Crystal	Space group	Theory	Average QTAIM atomic volume of Cs [Å^3]	Average QTAIM atomic volume of Cu [Å^3]	Average QTAIM atomic volume of Au [Å^3]	Average QTAIM atomic volume of Br [Å^3]	Average QTAIM atomic volume of Cl [Å^3]
AuBr$_2$Cl$_4$Cs$_2$Cu	I4/mmm, no. 139	r2SCAN+rVV10	36.3	12.9	19.2	33.5	28.4